Y2IrIn (P4/mmm) / DFT (r2SCAN) / E_f -0.76 eV atom⁻¹
C12H13CdCl2N5 (P-1) / r2SCAN+rVV10 / E_f -0.14 eV atom⁻¹
Ta2NbBe9 (R-3m) / DFT (r2SCAN) / E_f -0.27 eV atom⁻¹
La4Zn2GaAl (R-3m) / DFT (r2SCAN) / E_f -0.42 eV atom⁻¹